{"formula": "Zn4SeS3", "sg": "P-43m, no. 215", "case": "Si at an interstitial site, an ordered alloy", "xc": "r2SCAN", "remark": "the spin is unsure; a lower state may be missing", "on-site magnetic moment of Si in the -1 charge state, integrated over the PAW sphere [μ_B]": 0.19}